Calculated properties

Within RPBE at r2SCAN's lattice, a substitutional C impurity at the Al site complexed with a substitutional La impurity at the Al site (CAl–LaAl) in corundum (alumina) (charge state 0, C1 symmetry) is found to have a mean C–O distance (defect C to 2 O neighbours) of 1.343 Å.